Simulation summary

Ag2 O4 Pb1 Pd1 (I4̄m2, No. 119), at a pressure of 4.5 GPa; MACE-MPA-0 (machine-learned potential); volume: 13.4 Å³/atom
B2 Co2 Fe1 Ni1 (Cm, No. 8), +1.2% [010]/[100] shear strain; GGA-PBEsol; mean distance to the nearest neighbour: 2.097 Å; shortest distance from B to its first shell of neighbours: 2.085 Å; longest distance from B to its first shell of neighbours: 2.138 Å
Ti2 W3 (C2/m, No. 12); r²SCAN; density of states within about 0.2 eV of the Fermi level: 1.022 states/eV per atom
S3 Se5 Ti2 W2 (P3m1, No. 156); PBE+D3(BJ); volume: 19.4 Å³/atom
Mo4 Nb1 Ti1 (P2/m, No. 10), at a pressure of 6 GPa; LAK; density of states within about 0.2 eV of the Fermi level: 0.737 states/eV per atom
As2 Te3 Y4 (P4̄3m, No. 215); r²SCAN; volume: 38.1 Å³/atom
MgO2 (R-3m); GGA-PBE; volume: 10.4 Å³/atom
Ag3 Al5 (P4/mmm, No. 123), +2% equibiaxial strain in (001); WC; density of states within about 0.2 eV of the Fermi level: 0.341 states/eV per atom